First-principles data

[rev-vdW-DF2] C in place of one Si atom 3.1 Å below the Si-terminated C54-TiSi2(111) surface, axes a < b < c, C relaxes off the site (remark: the clean surface is partly reconstructed): height of the carbon atom over the uppermost atoms of the pristine surface = -2.45 Å, off-center displacement of C = 1.59 Å, r(C–nearest Si) = 1.91 Å, Bader charge of the carbon atom = -2.21 e, largest atomic displacement in the host lattice = 0.18 Å
[r²SCAN+rVV10] the 180° domain wall on (10-10) in R3c LiTaO3, the X wall, at -3% biaxial strain across the polar axis (remark: not checked against measurements): domain-to-domain polarization change, ΔP = 138.2 μC/cm2, interfacial expansion normal to the DW = 2 pm, largest Bloch-like polar displacement in the wall = 0.000 Å
[r²SCAN+rVV10] clean TiN(100) surface, MoO2Br2 adsorbed on a full inhibitor layer of acetylacetone (enol) (bound by Hacac → C5H7O2* + ½ H2; 3.4 per nm²), 1.78 nm² surface unit cell (remark: its electronic state is in doubt; the adsorbed precursor is ionized, so this holds only at about one per cell): smallest separation between an O atom of the molecule and an H atom of an inhibitor = 2.27 Å, vertical distance of the precursor's Mo above the undisturbed layer's highest heavy atom = 2.8 Å, net charge of the adsorbed molecule by Bader charge analysis = -0.69 e
[r²SCAN+rVV10//rev-vdW-DF2] adlayer of atomic N on Mo/N-terminated β-Mo2N(001), 1.08 nm² surface supercell (remark: not checked against measurements; the surface itself rearranges): average formation energy per adsorbed species at 9.3 per square nanometre, relative to N2 in the gas phase = -1.09 eV
[r²SCAN+rVV10] SiO2 (amorphous, 4.1 surface OH per nm²), Zr atom (in a molecule with no bond to the surface; bonded to 3 N and 5 C) of intact adsorbed ZrCp(NMe2)3, adsorbed at a surface density of 0.69 × 10¹⁴ per cm² (remark: one small patch, and a learned potential made the glass; the surface is metastable, as it has a lower form; at best metastable, as a reacted form is lower): length of the shortest zirconium–nitrogen bond = 2.03 Å, distance from Zr to its farthest bonded N neighbor = 2.14 Å, length of the shortest zirconium–carbon bond = 2.52 Å, distance from Zr to its farthest bonded C neighbor = 2.54 Å, vertical distance above the highest heavy atom of the adsorbate-free surface = 2.1 Å
[r²SCAN+rVV10 on r²SCAN geometries] an extra Mg atom in amorphous MgAl2O4, charge 0, mean over cells' lowest sites (remark: not checked against measurements; a learned potential made the glass; charge or spin leaves the guest in some cells): solution energy relative to bulk Mg = 0.89 eV, solution energy relative to a free magnesium atom = -0.92 eV
[rev-vdW-DF2] OH(ads) on Ir(211), 1.09 nm² surface supercell: work function for an areal density of 0.9 adsorbates per nm² = 5.41 eV, average net Bader charge on each adsorbate at 0.9 nm^-2 = -0.41 e, work function for an areal density of 3.7 adsorbates per nm² = 5.11 eV, average net Bader charge on each adsorbate at 3.7 nm^-2 = -0.41 e, work function for an areal density of 5.5 adsorbates per nm² = 5.73 eV, average net Bader charge on each adsorbate at 5.5 nm^-2 = -0.37 e
[HSE06 hybrid DFT] V_O centre in the near-interface region of the Al2O3/4H-SiC(0001) system, interface 2, 4H-SiC (000-1) (C face)/amorphous Al2O3, d = 1.8 Å into the Al2O3, site bonded to 3 Al atoms (remark: one site in one model; this method missed its lab check): isotropic Al-27 hyperfine coupling constant of the atom with the largest spin density, charge state -1 = -14.9 MHz
[a collision-limit estimate on ωB97M-V//PBE0-D3(BJ)] gas-phase reaction YF2 → YF + F (remark: not checked against measurements): log10 of an upper bound on the high-pressure rate constant in s⁻¹ at 200 °C = -51.2, log10 of an upper bound on the high-pressure rate constant in s⁻¹ at 300 °C = -39.6, log10 of an upper bound on the high-pressure rate constant in s⁻¹ at 400 °C = -31.4
[rev-vdW-DF2] AlCl(ads) on Mo(111), 1.2 nm² surface supercell: work function for an areal density of 2.5 adsorbates per nm² = 4.77 eV, average net Bader charge on each adsorbate at 2.5 nm^-2 = 0.08 e, work function for an areal density of 3.3 adsorbates per nm² = 4.88 eV, average net Bader charge on each adsorbate at 3.3 nm^-2 = 0.12 e, work function for an areal density of 4.2 adsorbates per nm² = 4.93 eV, average net Bader charge on each adsorbate at 4.2 nm^-2 = 0.18 e
[r2SCAN meta-GGA] elemental rhodium (Rh) (No. 225), suspended (111)-oriented film, 1.76 nm in thickness,, slab of 8 atomic layers, ordered N adlayer (8 atoms/nm²) on the top surface, 300 K, transport along [1-21] (remark: not checked against measurements; magnetic here, unlike the bulk, perhaps spuriously; functionals differ widely on its moments; the adsorbed layer is unstable against desorbing as molecules): G_ball/W = 35.5 G₀/nm, conductance per unit cross-section in the ballistic limit = 1.57 ×10¹⁵ S/m², (G_bal/A)/(G_bal/A)_bulk = 0.679, σ/σ_bulk in the constant relaxation time approximation with τ = τ_bulk = 0.479, majority-spin fraction of the ballistic conductance = 48 %
[transition-state theory on r²SCAN+rVV10 (no better than guessing on published processes)] bare W(110) versus amorphous Si3N4 with 4.3 NH2 and 4.3 NH per nm², initial uptake of tetrakis(ethylmethylamido)hafnium after the inhibitor bis(dimethylamino)dimethylsilane (100 Pa; a layer with a one-molecule gap in each cell wherever it stays), precursor at 10 Pa (remark: this method missed its lab check on sticking probabilities; first steps on ideal surfaces, not a film's selectivity; one patch of a glass that a learned potential made; the slab has a lower form; this approach missed its lab check on selectivity): log10 of the uptake selectivity for W(110) over Si3N4 (ratio of rates) at 150 °C = 0.3, log10 of the uptake selectivity for W(110) over Si3N4 (ratio of rates) at 250 °C = 1.7, log10 of the uptake selectivity for W(110) over Si3N4 (ratio of rates) at 350 °C = 2.8